Crystal & Symmetry & Method & Result \\
\hline
La2NiC4 & Ibam & r2SCAN meta-GGA & plasma frequency 2.56 eV; rms Fermi velocity 3.91 ×10⁵ m/s; resistivity times mean free path 30.6 ×10⁻¹⁶ Ω m²; lowest plasma frequency 2.05 eV; highest plasma frequency 3.08 eV; resistivity times mean free path along best axis 22.7 ×10⁻¹⁶ Ω m² \\
potassium silver plutonium chloride KAgPu$_2$Cl$_8$ & P2/m & r2SCAN+U & sizes of spin moments (with spin-orbit coupling, Pu) 4.53 μB \\
copper gallium rhodium oxide CuGaRhO$_4$ & Imma & r2SCAN+U & energy above hull 31 meV/atom; density 6.69 g/cm³ \\
NaTlIBr & R3m & r2SCAN+rVV10 & energy above hull 68 meV/atom; cohesive energy 2.80 eV/atom; density 5.36 g/cm³; formation energy with spin-orbit coupling -1.148 eV/atom \\